ZrNb5CN5 [P4mm], +1.6% uniaxial strain along [001], other dimensions held by DFT (PBEsol) (remark: doubtful) → energy relative to the unstrained structure 4.720 meV/atom
Se₂SnTeZn₂ [I4/mmm, tetragonal] by PET-OMat-S (machine-learned potential) → E_form -0.3 eV atom⁻¹
bismuth tellurochloride (BiTeCl), free-standing 2D crystal, uniaxial Δa/a0 = +0.8%, with a the shortest lattice vector by DFT (PBEsol) (remark: doubtful) → ionization potential 5.9 eV
Ge₂Ni₂Th [P4/nmm, tetragonal] by r2SCAN meta-GGA → D(E) averaged from about 0.2 eV below to about 0.2 eV above EF 0.451 states/eV per atom